Computed values

Compound  Space group  Method  net magnetic moment μ [Bohr magnetons per atom]
trigonal As3SeTe2  P-3m1, No. 164  r²SCAN+D4  0.0